{"formula": "NiAl", "sg": "P6/mmm", "case": "(10-11) surface, 7.6 Å film", "xc": "GGA-PBE", "DOS within ~0.2 eV of EF [states/eV per atom]": 0.641}
{"formula": "orthorhombic Ta2W3", "sg": "#69", "case": "(010) facet, 9.1 Å film", "xc": "GGA-PBE", "DOS within ~0.2 eV of EF [states/eV per atom]": 0.708}
{"formula": "CsCl-type LaHg", "xc": "SCAN", "DOS within ~0.2 eV of EF [states/eV per atom]": 1.197, "average electron speed at the Fermi level [10⁵ m/s]": 3.455}
{"formula": "tetragonal CsAgF3", "sg": "#140", "case": "(100) facet, 12.6 Å film", "xc": "WC", "DOS within ~0.2 eV of EF [states/eV per atom]": 0.225}
{"formula": "trigonal Hf2TiC3", "sg": "#164", "xc": "GGA-PBE", "DOS within ~0.2 eV of EF [states/eV per atom]": 0.144}
{"formula": "orthorhombic PtNiSi2", "sg": "#31", "case": "(100) facet, 3.5 Å film", "xc": "r²SCAN", "DOS within ~0.2 eV of EF [states/eV per atom]": 0.585}
{"formula": "WTiSi2", "sg": "Imm2", "case": "(100) surface, 7.7 Å film", "xc": "GGA-PBEsol", "DOS within ~0.2 eV of EF [states/eV per atom]": 0.550}
{"formula": "L10 NiFe", "sg": "#123", "case": "(110) facet, 8.9 Å film", "xc": "GGA-PBE", "DOS within ~0.2 eV of EF [states/eV per atom]": 0.905, "degree of spin polarisation around EF [%]": -62.66, "highest spin magnetic moment among all atomic sites [μB]": 2.948}
{"formula": "cubic Ta2NbIr", "sg": "#225", "xc": "optB86b-vdW", "DOS within ~0.2 eV of EF [states/eV per atom]": 0.454, "average electron speed at the Fermi level [10⁵ m/s]": 3.551}
{"formula": "Pb", "sg": "Fm-3m", "case": "(001) surface, 9.8 Å film", "xc": "GGA-PBEsol", "DOS within ~0.2 eV of EF [states/eV per atom]": 0.439}
{"formula": "tetragonal YNi2Ge2", "sg": "#139", "case": "(100) facet, 8.1 Å film", "xc": "r²SCAN", "DOS within ~0.2 eV of EF [states/eV per atom]": 0.628}
{"formula": "Pt2Mo-type VNi2", "case": "(010) facet, 5.3 Å film", "xc": "LDA", "DOS within ~0.2 eV of EF [states/eV per atom]": 1.722}